Calculated properties

crystal  case  method  remark  initial-state chemical shift of the nitrogen 1s binding energy for one atom 1.0 Å from the centre of the defect, referenced to the perfect lattice [eV]  initial-state N 1s core-level shift (CLS) in binding energy vs. pristine bulk, mean over 2 atoms 2.3 Å from the defect centre [eV]  initial-state N 1s core-level shift (CLS) in binding energy vs. pristine bulk, mean over 2 atoms 2.6 Å from the defect centre [eV]  initial-state chemical shift of the nitrogen 1s binding energy for one atom 3.1 Å from the centre of the defect, referenced to the perfect lattice [eV]  initial-state chemical shift of the nitrogen 1s binding energy for one atom 3.4 Å from the centre of the defect, referenced to the perfect lattice [eV]  initial-state chemical shift of the nitrogen 1s binding energy for one atom 3.6 Å from the centre of the defect, referenced to the perfect lattice [eV]
wurtzite GaN  (Zn(Ga) + B(Ga)) complex, q = -1  DFT-r2SCAN  such values missed their lab check  -0.67  -0.18  -0.90  -0.15  -0.79  -0.47